{"compound": "α-cristobalite SiO₂(101) functionalized with 4.9 NH₂ groups per square nanometer", "system": "reaction N-H* + GaMe3 → N-GaMe2* + CH4 (first ligand exchange), calculated in a cell of 1.63 square nanometers", "method": "transition-state theory on HSE06-D3(BJ)//r2SCAN+rVV10 with a ωB97M-V cluster correction", "remark": "r2SCAN+rVV10 missed its lab check on barriers; the surface is metastable, as it has a lower form", "log10 of the rate constant (s⁻¹) for reaction from the adsorbed state at 400 °C": 1.5}
{"compound": "amorphous Si3N4 with 4.3 NH2 and 4.3 NH per nm²", "system": "etch step (*N)Si(OH)3 + H2O(g) + H2O(g) → *NH + H2O(g) + Si(OH)4(g) (H2O breaking the last Si-N back bond, with a second H2O as the proton's relay; once the site has reacted with 2 H2O), at the Si that starts bonded to O at 1.62, O at 1.64, O at 1.64 and N at 1.75 Å, whose 1.75 Å bond breaks, 1.16 nm² cell", "method": "transition-state theory on rev-vdW-DF2//r2SCAN+rVV10", "remark": "r2SCAN+rVV10 missed its lab check on barriers; a higher saddle may lie on the way; a lower path may exist; its edge-sharing tetrahedra may be unusually reactive; one patch of a glass that a learned potential made; one site of one small amorphous model; the surface is metastable, as it has a lower form", "log10 of the rate constant in s⁻¹ for reaction from the adsorbed state at 25 °C": -25.1, "log10 of the rate constant in s⁻¹ for reaction from the adsorbed state at 250 °C": -9.7, "log10 of the rate constant in s⁻¹ for reaction from the adsorbed state at 600 °C": -1.5}